Simulation summary

monoclinic Cd$_{11}$Pd(CN$_{2}$)$_{12}$ [C2/m] by B3LYP -> crystallographic density D$_{x}$ 4.62 g/cm³, decomposition energy (negative if stable) 158 meV/atom
triclinic VMo$_{3}$Sb$_{4}$O$_{4}$F$_{36}$ [P1] by r2SCAN+rVV10 -> ΔH$_{f}$ -2.52 eV atom⁻¹
orthorhombic K$_{2}$SiAs$_{2}$(110) surface [Ibam] by r2SCAN meta-GGA -> surface energy 0.25 J/m^2
orthorhombic Zr$_{5}$Rh$_{2}$In$_{4}$(130) surface [Pbam] by r2SCAN meta-GGA -> workfunction 4.03 eV
orthorhombic La$_{2}$PdCu$_{3}$(110) surface [Fmmm] by r2SCAN meta-GGA -> surface energy 1.03 J/m^2
AcAu2Cd4 [I4/mmm], (100) surface by r2SCAN meta-GGA -> surface energy 0.66 J/m^2
hexagonal Mn$_{3}$Sn$_{2}$Ge [P6/mmm] by r2SCAN meta-GGA -> G 65 GPa, elastic modulus 159 GPa
monoclinic Sr$_{2}$ScSbO$_{6}$ by HSE06 hybrid DFT -> theoretical VBM–CBM gap 5.71 eV